Computed values

PET-OMat-S+D3(BJ) (machine-learned potential) run on Au2CuAgIn4Te8 (space group No. 38), +1% biaxial strain in the (001) plane finished: volume per atom = 32 Å^3/atom